[PET-OMat-S (machine-learned potential)] La4Se5Sr (space group #139): elastic modulus C44 = 12.71 GPa, Poisson's ratio νH in the Hill approximation = 0.312, aggregate compressional wave velocity VP = 4.010 km/s, polycrystalline transverse sound velocity = 2.097 km/s, Debye temperature from elastic constants = 227.7 K
[MACE-MPA-0+D3(BJ) (machine-learned potential)] cubic O3SrTi: aggregate compressional wave velocity VP = 8.082 km/s, polycrystalline transverse sound velocity = 4.729 km/s, Debye temperature from elastic constants = 681.5 K; vs expt.: longitudinal speed of sound = 8.029 km/s (perovskite, cubic, 298 K, Hill average of single-crystal constants, ultrasonic pulse), transverse speed of sound = 4.778 km/s (perovskite, cubic, 298 K, Hill average of single-crystal constants, ultrasonic pulse), Debye temperature = 433 K (oxygen-deficient, n-type)